Calculated properties

According to r²SCAN, a tungsten dopant on a hafnium site next to a missing oxygen atom (W(Hf)–V(O)) in monoclinic hafnium dioxide in #14 (on the O site with 4 Hf neighbours at a mean 2.20 Å, net spin 2 μB at charge +2 and 1 μB at charge +1, in a metastable form at charge +2) (remark: the host also self-traps holes; such values missed their lab check) has an emission width at 0 K (hole capture at charge +1) of 0.46 eV.

According to HSE, an aluminum dopant on a gallium site next to a missing nitrogen atom (Al(Ga)–V(N)) in wurtzite gallium mononitride in #186 (net spin 0 μB at charge +3 and 1 μB at charge +2) (remark: one charge is never the lowest (negative U); the pair isn't bound at some charges; such values missed their lab check) has an emission width at 0 K (electron capture at charge +3) of 0.42 eV.

According to DD-r2SCAN, an iron dopant on a silicon site (Fe(Si)) in 4H-carborundum (on the hexagonal site of Si, net spin 4 μB at charge 0 and 5 μB at charge -1) (remark: such values missed their lab check) has an emission width at 0 K (electron capture at charge 0) of 0.37 eV and an emission width at 0 K (hole capture at charge -1) of 0.35 eV.

At the HSE level, a substitutional carbon dopant next to a substitutional tellurium dopant (C(Si)–Te(Si)) in diamond cubic elemental silicon in #227 (net spin 1 μB at charge +1 and 0 μB at charge 0) (remark: such values missed their lab check) shows an emission width at 0 K (electron capture at charge +1) of 0.15 eV and an emission width at 0 K (hole capture at charge 0) of 0.15 eV.

According to HSE, vanadium (V, which isn't a vacancy) on Al's site in wurtzite AlN in P63mc (net spin 2 μB at charge 0 and 3 μB at charge -1) (remark: such values missed their lab check) has an emission width at 0 K (hole capture at charge -1) of 0.62 eV.

At the DD-r2SCAN level, a missing nitrogen atom next to an interstitial hydrogen atom (V(N)–H(i)) in beta-trisilicon tetranitride (on the N site with 3 Si neighbours at a mean 1.73 Å, net spin 0 μB at charge 0 and 1 μB at charge -1, in a metastable form at charge -1) (remark: one charge is never the lowest (negative U); such values missed their lab check) shows an emission width at 0 K (electron capture at charge 0) of 0.53 eV and an emission width at 0 K (hole capture at charge -1) of 0.56 eV.

At the r²SCAN level, Nb on Al's site in alpha-Al2O3 in R-3c (net spin 0 μB at charge +2 and 1 μB at charge +1) (remark: such values missed their lab check) shows an emission width at 0 K (electron capture at charge +2) of 0.73 eV and an emission width at 0 K (hole capture at charge +1) of 0.71 eV.